PBEsol+DMFT predicts that Sc3RhCo2(1 1 0) (space group P4/mmm, tetragonal) (film thickness 8.8 Å) has a largest lasting moment of a d shell in the paramagnet of 0.480 μB, a largest instantaneous moment of a d shell of 1.480 μB and a mass enhancement of the quasiparticles of 1.442.
PBEsol+DMFT gives Co5Pt6Cu(0 1 0) (space group Cmmm, orthorhombic) (film thickness 5.7 Å) a largest lasting moment of a d shell in the paramagnet of 1.871 μB and a largest instantaneous moment of a d shell of 2.002 μB.
PBEsol+DMFT predicts that the point defect Ni_Pd (12-fold site) in Pd5HgAs (space group P4/mmm, tetragonal) (1 of 20 replaced) has a largest lasting moment of a d shell in the paramagnet of 0.838 μB and a largest instantaneous moment of a d shell of 1.027 μB.
PBEsol+DMFT predicts that the point defect Si_Sb in Zr6VSb2 (space group P31m, trigonal) (1 of 6 replaced) has a largest lasting moment of a d shell in the paramagnet of 0.260 μB and a largest instantaneous moment of a d shell of 1.925 μB.